Computed values

| Compound | Space group | System | Theory | Remark | Result |
|---|---|---|---|---|---|
| periclase (MgO) | - | Li replacing Mg (Li_Mg), dopant-favourable growth limit, (Δμ_Li, Δμ_Mg) = (-2.42, -4.85) eV with respect to the elements | r²SCAN with HSE06 band edges + a polaron self-interaction correction | not checked against measurements | defect formation energy of the 0 charge state for E_F at the valence band edge 1.24 eV |
| β-Si3N4 | #176 | Ir replacing Si (Ir_Si), chemical potentials referenced to the elemental phases | HSE06 | a hybrid suits this metal reservoir poorly; not checked against measurements | defect formation energy of the -4 charge state for E_F at the valence band edge 22.46 eV |
| 2H-WSe2 | - | Ca replacing W (Ca_W), dopant-favourable growth limit, (Δμ_Ca, Δμ_W) = (-4.65, -1.83) eV with respect to the elements | r²SCAN+rVV10 with HSE06 band edges | the defect may not keep this charge in a larger cell; not checked against measurements | defect formation energy of the +1 charge state for E_F at the valence band edge 4.60 eV |
| 3C-SiC | #216 | Sr replacing Si (Sr_Si), dopant-favourable growth limit, (Δμ_Sr, Δμ_Si) = (-0.48, -0.58) eV with respect to the elements | r²SCAN with HSE06 band edges | not converged with the cell's size; not checked against measurements | defect formation energy of the +2 charge state for E_F at the valence band edge 5.91 eV; defect formation energy of the +1 charge state for E_F at the valence band edge 6.56 eV; defect formation energy of the 0 charge state for E_F at the valence band edge 7.71 eV; defect formation energy of the -1 charge state for E_F at the valence band edge 9.41 eV; defect formation energy of the -2 charge state for E_F at the valence band edge 11.65 eV; formation energy with the Fermi level at midgap 7.68 eV |